First-principles data

Compound  Symmetry  Method  Lowest zone-center optical phonon frequency (negative if imaginary) [cm-1]
VCuIn2  P4/mmm  PET-OMat-S (machine-learned potential)  92.28